Simulation summary

Task: estimate the r2SCAN+rVV10 result for Zr single atom + V_Se(top) + V_Se(bottom), same column, in free-standing 1H-MoSe2 monolayer (at the saddle point for penetration through the sheet).
Answer: atom–sheet distance, measured from the sheet's mid-plane 0.85 Å, Bader partial charge of zirconium 1.30 e, Hirshfeld atomic spin moment, Zr 0.00 μB, total spin moment M_tot 0 μB, d_min(Zr–Mo) 2.58 Å and d_min(Zr–Se) 2.71 Å

Q: What does HSE06 give for Cl on O's site in amorphous In-Ga-Zn oxide (In:Ga:Zn = 2:2:1) (at an O site originally bonded to In at 2.04 Å, In at 2.06 Å, In at 2.07 Å, Fermi level at the conduction band minimum, against ½Cl2 and ½O2) (remark: a learned potential made the glass; not checked against measurements; one site in one model)?
A: The ΔE_f (charge +1) is 2.67 eV and the ΔE_f (charge -1) is 4.10 eV.

Q: What does rev-vdW-DF2 give for Mo(110) with one Mo atom 4.4 Å below the surface replaced by Mn (remark: this method missed its lab check on pure metals)?
A: The formation energy of substitutional Mn with respect to an isolated Mn atom and elemental solid Mo is -3.39 eV.

Task: estimate the r2SCAN-D4//ωB97X-D3(BJ) result for the gas-phase oxidative addition Ru(chd)(CO)2 + CH4 → RuH(CH3)(chd)(CO)2 (chd: 1,3-cyclohexadiene) (remark: the same calculation in ωB97M-V missed its lab check on transition metals' reaction enthalpies; a species has a lower, rearranged form).
Answer: ΔH of reaction at 298 K 45.3 kJ mol⁻¹

Task: estimate the ωB97M-V//PBE0-D3(BJ) result for the gas-phase reaction [B(SH)3]2 → 2 B(SH)3 (remark: not checked against measurements; the dimer is a loose pair).
Answer: ΔH_diss at 298 K 14.1 kJ mol⁻¹, reaction Gibbs free energy at 298 K and 1 bar -27 kJ mol⁻¹, reaction Gibbs free energy at 500 K and 1 bar -59 kJ mol⁻¹ and reaction Gibbs free energy at 700 K and 1 bar -92 kJ mol⁻¹

Q: What does scalar-relativistic r2SCAN give for the isolated neutral Ca–Zr diatomic system (lowest-energy state found, ratio of the interatomic potential to the unscreened nuclear repulsion) (remark: not checked against measurements)?
A: The screening function at r = 0.25 Å is 0.186, the screening function at r = 0.3 Å is 0.147, the screening function at r = 0.35 Å is 0.119, the screening function at r = 0.4 Å is 0.0943, the screening function at r = 0.45 Å is 0.0755 and the screening function at r = 0.5 Å is 0.0617.

Task: estimate the r2SCAN ΔSCF on r2SCAN+rVV10 geometries result for an F atom (in a molecule with no bond to the surface; bonded to C; F-C 1.36 Å; one of 2 alike) of intact adsorbed hexafluorobutadiene on amorphous SiO2 with a surface OH density of 4.1 nm⁻² (adsorbed at an areal density of 0.69/nm²) (remark: not checked against measurements; one small patch, and a learned potential made the glass; the surface is metastable, as it has a lower form).
Answer: ΔBE(F 1s) vs. F bonded to C at 1.35 Å in C4F6(g) -0.67 eV, initial-state part of the F 1s shift (relative to F bonded to C in gaseous C4F6, 1.35 Å from its heavy neighbour) 0.18 eV and final-state (screening) part of the F 1s shift (relative to F bonded to C in gaseous C4F6, 1.35 Å from its heavy neighbour) -0.85 eV

Task: estimate the r2SCAN with HSE06 band edges result for a W_Y center in YAG (Y3Al5O12) (optimal growth conditions for doping, W at 0 eV and Y at -5.2 eV on a chemical-potential scale where the pure elements are 0) (remark: not checked against measurements).
Answer: formation energy in the +2 charge state with the Fermi level at the valence band maximum -4.44 eV, formation energy in the +1 charge state with the Fermi level at the valence band maximum -1.49 eV, formation energy in the 0 charge state with the Fermi level at the valence band maximum 3.19 eV, formation energy in the -1 charge state with the Fermi level at the valence band maximum 9.08 eV and defect formation energy at mid-gap 1.64 eV

Task: estimate the ωB97M-V//ωB97X-D3(BJ) result for gaseous ZnCl(C2H4) (name: chloro(ethylene)zinc) (remark: not checked against measurements).
Answer: adiabatic electron affinity (anion is a weakly bound complex of fragments) 1.86 eV

Task: estimate the PBEsol result for a 4-atom Ir cluster on the bare m-HfO2(-111) surface (non-reacted adsorption configuration) (remark: the same calculation in r2SCAN+rVV10 missed its lab check).
Answer: energy of the heaped or upright form less the flat-lying form -0.50 eV

Task: estimate the a mean-field microkinetic model on optB88-vdW//rev-vdW-DF2 (worse than guessing on published processes) result for thermal ALD of CoSi2 on Si-terminated CoSi2(111) from Co(iPr-amd)2, then SiH4, then H2 (doses: 10 Pa for 2 s then 100 Pa for 10 s then 100 Pa for 10 s, with 5 s purges, iPr-amd: N,N'-diisopropylacetamidinate) (remark: this model missed its lab check; growth from the precursor alone may be false; the precursor already loosens a ligand as it lands; the model has no sink for the precursor's carbon, so any that stays limits growth; saturation is unsure, as dense layers rebuild the surface; unlimited, CVD-like growth from an endless supply of gas, with solid C favoured).
Answer: net areal density of Co atoms added per cycle at 300 °C 2.5 atoms/nm² and net areal density of Si atoms added per cycle at 300 °C 4.9 atoms/nm²

Task: estimate the r2SCAN+rVV10 result for Hf(OiPr)4 adsorbed on β-Si3N4(0001) with 6.0 F and 6.0 NH per nm² (molecular adsorption, coverage 0.67 nm⁻²) (remark: not checked against measurements; counts from the monomer, though the vapour can be largely dimers).
Answer: adsorption energy (negative if bound) -1.21 eV

Q: What does rev-vdW-DF2//r2SCAN+rVV10 give for the reaction Hf(NMe2)4 → C8H23HfN4* + H* (by C-H scission; Hf(NMe2)4 = tetrakis(dimethylamido)hafnium) at a full inhibitor layer of 2,2,6,6-tetramethyl-3,5-heptanedione (enol) (bound by Hthd → C11H19O2* + ½ H2; 1.3 per nm²) on bare W(110) (1.48 nm² cell) (remark: not checked against measurements; other bonds change too)?
A: The energy change of reaction from isolated reactants to adsorbed products is -0.43 eV.

Task: estimate the rev-vdW-DF2 result for SiH3CH3(ads) on the mixed Sc–Si termination of ScSi(010) (unit cell edges c < a < b) (remark: this method missed its lab check on binding energies).
Answer: harmonic Gibbs free energy of adsorption at 10 Pa and 200 °C 0.03 eV, harmonic Gibbs free energy of adsorption at 10 Pa and 300 °C 0.27 eV and harmonic Gibbs free energy of adsorption at 10 Pa and 400 °C 0.50 eV

Task: estimate the r2SCAN+rVV10//rev-vdW-DF2 result for Al(CH3)Cl2/θ-CuAl2(001) (Al-terminated) (remark: the same calculation in rev-vdW-DF2 missed its lab check on binding energies).
Answer: harmonic Gibbs free energy of adsorption at 10 Pa and 200 °C -0.33 eV, harmonic Gibbs free energy of adsorption at 10 Pa and 300 °C -0.07 eV and harmonic Gibbs free energy of adsorption at 10 Pa and 400 °C 0.19 eV

Q: What does rev-vdW-DF2 with HSE06 band edges give for Sn on Ta's site in Ta3N5 [Cmcm] (on the 8f site with 6 N neighbours at a mean 2.09 Å, with the pure elements as reservoirs) (remark: not checked against measurements)?
A: The defect formation energy at mid-gap is 5.00 eV and the q minimizing the formation energy E_f(q) at E_F = E_g/2 above the VBM is -1 e.